When the (100) surface of Sc5SiS5 (C2/m) (5.5 Å film) is calculated with BEEF-vdW, the DOS within ~0.2 eV of E_F is 0.295 states/eV per atom.
We ran r²SCAN on potassium replacing strontium (K_Sr) in Sr2IrAuC (P4/mmm) (1 in every 12 substituted) and found that its substitutional energy is 1.67 eV.
We ran r²SCAN on NiAgIn2(010) surface (Imm2) (6.5 Å thick film) and found that its mean nearest-neighbour (NN) spacing is 2.649 angstrom, its film thickness (nucleus to nucleus) is 5.463 angstrom and its shortest interatomic distance is 2.569 angstrom.
When Cs5AgBr4(110) surface (I4/mmm) (10.8 Å thick film) is calculated with GGA-PBEsol, the EA is 1.74 eV.